DFT results

With PBEsol ΔSCF on r²SCAN+rVV10 geometries, we obtain for an O atom (bonded to C, and to Zn of the surface; accepting an H bond from O) of intact adsorbed HCOOH on hydroxylated wurtzite ZnO(0001), with 5.6 bridging OH per nm² (coverage 0.92 per nm²) (remark: the slab has an unscreened polarization field; the slab's own field lowers the top's lines by roughly 0.2 eV against the substrate's; at best metastable, as a reacted form is lower; a bond of the surface opens) an O 1s binding energy (referenced to the vacuum level of the adsorbate-free surface, calibrated to one measured line) of 534.53 eV and an O 1s relative binding energy (substrate line set to zero) of 1.00 eV.